Benchmark for Cu3Au-type Pd3Pb

Lattice constant a. Calculations give 3.999 Å with LDA, 4.152 Å with RPBE, 4.111 Å with GGA-PBE, 4.065 Å with PBE0, 4.065 Å with HSE06, 4.026 Å with revPBE+D3, 4.151 Å with rVV10, 4.033 Å with AM05, 4.046 Å with OFR2, 4.036 Å with revTPSS, 4.038 Å with GGA-PBEsol, 4.156 Å with B3LYP, 4.11 Å with optB88-vdW and 4.075 Å with r²SCAN. Measurements give 4.01 Å (L1_2 (AuCu3 type)) and 4.022 Å (ordered Cu3Au type).